Calculated properties

Compound  Symmetry  Functional  Result
Ru₂CrV₅  I4/mmm  DFT-r2SCAN  electrons per atom (filled shells, V 3d) 3.9; band centre from the Fermi level (filled shells, V 3d) -2.01 eV; electrons per atom (filled shells, Cr 3d) 5.2; band centre from the Fermi level (filled shells, Cr 3d) -1.88 eV; electrons per atom (filled shells, Ru 4d) 7.3; band centre from the Fermi level (filled shells, Ru 4d) -3.32 eV
BiScGeO5  C2/c  DFT-r2SCAN  electrons per atom (filled shells, Bi 6s) 1.8; band centre from the valence band top (filled shells, Bi 6s) -8.17 eV; electrons per atom (filled shells, Bi 6p) 1.2; band centre from the valence band top (filled shells, Bi 6p) -3.40 eV; electrons per atom (filled shells, Sc 3d) 1.2; band centre from the valence band top (filled shells, Sc 3d) -2.67 eV
CaMn₂Cm₂Ti₂O₁₂  P1  r²SCAN+U  electrons per atom (filled shells, Mn 3d) 4.8; band centre from the valence band top (filled shells, Mn 3d) -4.34 eV; electrons per atom (filled shells, Cm 6d) 1.1; band centre from the valence band top (filled shells, Cm 6d) -3.35 eV; electrons per atom (filled shells, Cm 5f) 7.1; band centre from the valence band top (filled shells, Cm 5f) -0.92 eV
Sn₂InMg₂  P4/mbm  DFT-r2SCAN  electrons per atom (filled shells, Sn 5p) 3.3; band centre from the Fermi level (filled shells, Sn 5p) -2.77 eV
In₃Au₂PdSc₃  P6̄2m  DFT-r2SCAN  electrons per atom (filled shells, In 5s) 1.2; band centre from the Fermi level (filled shells, In 5s) -6.13 eV; electrons per atom (filled shells, In 5p) 2.5; band centre from the Fermi level (filled shells, In 5p) -2.81 eV
Mg4RhIn3  P4/mmm  DFT-r2SCAN  electrons per atom (filled shells, Rh 4d) 8.9; band centre from the Fermi level (filled shells, Rh 4d) -2.07 eV; electrons per atom (filled shells, In 5s) 1.4; band centre from the Fermi level (filled shells, In 5s) -5.49 eV; electrons per atom (filled shells, In 5p) 2.7; band centre from the Fermi level (filled shells, In 5p) -3.07 eV
CrN  Immm  DFT-r2SCAN  electrons per atom (filled shells, Cr 3d) 4.4; band centre from the valence band top (filled shells, Cr 3d) -2.81 eV; electrons per atom (filled shells, N 2p) 4.3; band centre from the valence band top (filled shells, N 2p) -4.52 eV
CoYLa₂Sr  P4/mmm  DFT-r2SCAN  electrons per atom (filled shells, Co 3d) 7.9; band centre from the Fermi level (filled shells, Co 3d) -1.79 eV
RhNi₂Ti₃  P4/mmm  DFT-r2SCAN  electrons per atom (filled shells, Ti 3d) 2.9; band centre from the Fermi level (filled shells, Ti 3d) -2.44 eV; electrons per atom (filled shells, Ni 3d) 8.8; band centre from the Fermi level (filled shells, Ni 3d) -2.51 eV; electrons per atom (filled shells, Rh 4d) 8.3; band centre from the Fermi level (filled shells, Rh 4d) -3.70 eV
AlZr₆N  R3̄  DFT-r2SCAN  electrons per atom (filled shells, Zr 4d) 3.0; band centre from the Fermi level (filled shells, Zr 4d) -1.52 eV; electrons per atom (filled shells, Al 3p) 2.5; band centre from the Fermi level (filled shells, Al 3p) -1.96 eV; electrons per atom (filled shells, N 2p) 4.1; band centre from the Fermi level (filled shells, N 2p) -4.99 eV
Bi4Ta3O14  C2/c  DFT-r2SCAN  electrons per atom (filled shells, O 2p) 4.9; band centre from the Fermi level (filled shells, O 2p) -2.82 eV
OsSe₂Cl₁₂  Fdd2  r²SCAN+rVV10  electrons per atom (filled shells, Os 5d) 6.0; band centre from the valence band top (filled shells, Os 5d) -3.53 eV; electrons per atom (filled shells, Se 4p) 3.0; electrons per atom (filled shells, Cl 3p) 5.2; band centre from the valence band top (filled shells, Cl 3p) -3.39 eV
AcNa₃O₃  Pm3̄m  DFT-r2SCAN  electrons per atom (filled shells, Ac 6d) 1.4; band centre from the valence band top (filled shells, Ac 6d) -2.15 eV; electrons per atom (filled shells, Ac 5f) 0.6; band centre from the valence band top (filled shells, Ac 5f) -1.50 eV; electrons per atom (filled shells, O 2p) 5.0; band centre from the valence band top (filled shells, O 2p) -1.53 eV
Al₄GaFe₇  P3̄m1  DFT-r2SCAN  electrons per atom (filled shells, Al 3p) 2.5; band centre from the Fermi level (filled shells, Al 3p) -4.03 eV
LiMnCO₇S  P2₁  r²SCAN+U  electrons per atom (filled shells, O 2p) 4.8; band centre from the valence band top (filled shells, O 2p) -3.46 eV
C15H15NO6S  P-1  r²SCAN+rVV10  electrons per atom (filled shells, C 2p) 2.7; band centre from the valence band top (filled shells, C 2p) -4.52 eV; electrons per atom (filled shells, H 1s) 0.7; band centre from the valence band top (filled shells, H 1s) -4.95 eV; electrons per atom (filled shells, O 2p) 4.6; band centre from the valence band top (filled shells, O 2p) -3.67 eV